RPBE on r²SCAN+rVV10 geometries predicts that a zero-bias MIM junction of FE HfO2(001) (Pca2_1) with W(110) on both sides (8 cation planes thick, bcc W strained to fit the film, abrupt single-domain model, polarization counted from cubic fluorite, with 1/2 O removed and 1/2 N added for each outermost cation at its top interface, polarized away from the top interface) (remark: not checked against measurements) has a shift of the top interface's electron barrier from the stoichiometric interface's of -0.08 eV. PBEsol on r²SCAN+rVV10 geometries predicts that a shorted capacitor of polar (Pca21) Hf0.5Zr0.5O2 (001) between N-ended TiN(111) electrodes (8 cation planes thick, ordered alloy, rock-salt TiN strained to fit the film, abrupt single-domain model, polarization counted from cubic fluorite, with 1/2 H added for each outermost cation at its top interface, polarized away from the top interface) (remark: not checked against measurements; an electrode reconstructed; an electrode reconstructed in the reference capacitor) has a shift of the top interface's electron barrier from the stoichiometric interface's of -0.64 eV.